Computed values

One CO molecule in GeSe$_{2}$ glass was studied in transition-state theory on PBE0-D3(BJ) on r2SCAN+rVV10 geometries (remark: not checked against measurements; a learned potential made the glass; uncertain by an order of magnitude or more; a real film may be far more permeable; in some cells a lower path may be missing, or one of the path's saddles is unconfirmed, so the barrier may be too low, or what the saddle joins is unconfirmed, or the top is approximate, as no saddle converged), where its common logarithm of the infinite-dilution permeability in mol m⁻¹ s⁻¹ Pa⁻¹ at T = 25 °C (median of 5 supercells) equals -23.9, its common logarithm of the infinite-dilution permeability in mol m⁻¹ s⁻¹ Pa⁻¹ at T = 200 °C (median of 5 supercells) equals -20.6 and its common logarithm of the infinite-dilution permeability in mol m⁻¹ s⁻¹ Pa⁻¹ at T = 400 °C (median of 5 supercells) equals -18.8.

One H2O molecule in GeO$_{2}$ glass (at one cell's bottleneck, centred 2.72 Å from the nearest atom of the undisturbed glass, closest contact H to O 1.99 Å) was studied in transition-state theory on r2SCAN+rVV10 (remark: not checked against measurements; a learned potential made the glass; what the saddle joins is unconfirmed; one of the path's saddles is unconfirmed, so the barrier may be too low; a lower path may be missing; uncertain by an order of magnitude or more; a real film may be far more permeable), where its common logarithm of that cell's permeation coefficient in mol/(m s Pa) for a dilute gas at 200 °C equals -12.0 and its common logarithm of that cell's permeation coefficient in mol/(m s Pa) for a dilute gas at 400 °C equals -12.6.